Computed values

Crystal & Space group & System & Theory & Remark & Result \\
\hline
rhombohedral GeMgO$_3$ & R32 & neutral O-site vacancy (next to 2 Ge and 2 Mg), 40-atom cell, μ$_i$ = μ$_i$(pure element) & DFT (PBE) & doubtful: it includes the strain energy of another functional's geometry & formation energy E$_f$ 4.90 eV \\
rhombohedral Al$_4$As$_3$In$_4$P$_4$Sb & R3m & - & DFT (PBE) & - & crystallographic density D$_x$ 4.186 g/cm3; mean distance to the closest neighbouring atom 2.465 Å; cell parameter a 8.361 Å; unit-cell parameter c 20.40 Å; average nearest-neighbor distance around As (CN = 4) 2.565 Å; average nearest-neighbor distance around Sb (CN = 4) 2.674 Å \\
orthorhombic hafnium niobium oxide (HfNb$_3$O$_8$) & Pmmm & - & PET-OMat-S (machine-learned potential) & - & bulk elastic modulus 216 GPa \\
monoclinic Ge$_5$MoSiW$_2$ & C2 & - & PET-MAD-S 1.6 (machine-learned potential) & - & bulk elastic modulus 173 GPa \\
Cu3Au-type Pt$_3$Zn & - & (111)-oriented surface, 8.9 Å thick & DFT (PBEsol) & - & near-Fermi-level density of states (DOS, window half-width ≈ 0.2 eV) 0.957 states/eV per atom \\
trigonal C$_2$SiW & P3m1 & - & PET-OMat-S (machine-learned potential) & - & G$_{VRH}$ 87.55 GPa; modulus of elasticity (Hill average) 231.8 GPa; second-order elastic constant C$_{11}$ 344.6 GPa; second-order elastic constant C$_{12}$ 123.7 GPa; second-order elastic constant C$_{13}$ 149.7 GPa; second-order elastic constant C$_{33}$ 469.9 GPa \\
monoclinic lead tin oxide (Pb$_3$SnO$_4$) & Pm & free-standing 2D crystal, number of layers: 1 & r2SCAN meta-GGA & - & computed bandgap 2.63 eV \\
hexagonal niobium tungsten sulfide (NbW$_3$S$_8$) & P$\bar{6}$m2 & neutral S-site vacancy (site 3 of 4), 36-atom cell, μ$_i$ = μ$_i$(pure element) & PBE+D3(BJ) & - & formation energy E$_f$ 3.63 eV \\
half-Heusler PtSbY & - & Sb-site As, 1 in every 8 substituted & DFT (PBE) & - & substitution energy E$_{sub}$ 0.35 eV \\
monoclinic Zr-Pt-Zn compound Zr$_4$PtZn & C2/m & - & DFT (PBEsol) & - & near-Fermi-level density of states (DOS, window half-width ≈ 0.2 eV) 0.700 states/eV per atom \\
orthorhombic magnesium tin oxide (MgSn$_3$O$_4$) & Pmm2 & - & revTPSS & - & directionally averaged hole effective mass (harmonic mean) 0.591 m0 \\
alpha-Li$_2$O & - & neutral Li-site vacancy, supercell of 48 atoms, under lithium-rich conditions & optB88-vdW & - & formation energy E$_f$ 3.64 eV \\
zinc-blende CdTe & F$\bar{4}$3m & neutral Cd-site vacancy, cell size N$_{atoms}$ = 32 & HSE06 hybrid DFT & doubtful & total magnetization of the cell 2 Bohr magnetons \\
tetragonal lanthanum zinc indium arsenide (LaZn$_2$InAs) & P4/nmm & (100)-oriented surface, 9.4 Å thick & MACE-MPA-0 (machine-learned potential) & - & E$_{surf}$ 0.47 J/m² \\
rhombohedral AgAsIIn & R3m & (11$\bar{2}$0)-oriented surface, 4.3 Å thick & DFT (PBE) & doubtful: it includes the strain energy of another functional's geometry & E$_{surf}$ 0.17 J/m² \\
tetragonal barium magnesium silicide (BaMg$_4$Si$_3$) & P4/mmm & Si-site Ge (9-fold site), 8.33% Ge doping & DFT (PBE) & - & near-Fermi-level density of states (DOS, window half-width ≈ 0.4 eV) 0.169 states/eV per atom \\